Simulation summary

ordered Sn0.5Si0.5O2 (space group P21), under biaxial strain of +1% in the (010) plane by PBEsol → longest Sn–neighbour distance in the first coordination sphere 2.174 Å, lattice strain Δd/d0 of the (010) planes -0.246 %
Sn6SiC5 (space group Cm), at 2 GPa by r2SCAN → longest Sn–neighbour distance in the first coordination sphere 3.795 Å, volume strain εV -8.325 %
ordered Sn0.0625Ge0.3125Si0.625 (space group P1) by PBEsol → longest Sn–neighbour distance in the first coordination sphere 2.571 Å
SnPtS4 (space group C2/m), [001] axis strained uniaxially by +3% by PBE+D3(BJ) → longest Sn–neighbour distance in the first coordination sphere 2.606 Å, average lateral strain -1.158 %